Calculated properties

When the recoil ejection of O from the surface of O-modified Al(100) (6.3 O nm⁻² added to the bare surface) (kick along the outward normal to the O atom, which has 3 O-Al bonds to the surface and is outermost, 1.27 nm² cell at 0 K, one trajectory after a recoil of 11.14 eV) is calculated with r2SCAN molecular dynamics, the upward displacement of the O atom at 53.33 fs is 3.54 Å and the upward displacement of the O atom at 66.39 fs is 4.07 Å.